Simulation summary

We ran B3LYP-D4/C-PCM on the aqueous oxidation of the Si-Si bond of SiH(OSiH3)2-SiH3 (a cluster model of silicon's native oxide) by H2O2 with HCl (3 further explicit waters, etchant at 1 mol/L, its parts already together, one-step oxidation) (remark: this method missed its lab check) and found that its Gibbs free energy increase at 25 °C between the two points that define the ωB97M-V barrier is 107.6 kJ mol⁻¹.
When HI dissociation (HI* → H* + I*) on Al/Ni-terminated NiAl(110) carrying 7.5 preadsorbed I per square nanometre (periodic surface cell of 0.94 square nanometres) is calculated with r2SCAN+rVV10//rev-vdW-DF2 (remark: not checked against measurements; the layer rearranges into a higher form than its reference, and a lower one may exist), the reaction energy at infinite separation of the adsorbed species is -0.22 eV.